crystal	system	functional	remark	shortest B-Rh distance from the solute [Å]	Bader charge of the B solute [e]	Voronoi volume of the B solute [Å³]
B at the coherent interface of Rh(111) with Ru(0001)	most stable site, one solute atom per 0.75 nm², matched at 1:1 surface cells, rotated by 0°, Ru strained by -0.6% and -0.6%	r2SCAN meta-GGA	an idealized interface, with no sites tried inside the Ru	2.02	0.28	8.4